First-principles data

ScSn3 (P63/mmc), (0001) surface, 8.4 Å thick film by DFT (PBEsol) (remark: doubtful) -> density of electronic states g(E) within roughly 0.2 eV on either side of the Fermi level 0.716 states/eV per atom
trigonal lithium hexafluorozirconate by DFT (PBEsol) -> formation energy -3.4 eV atom⁻¹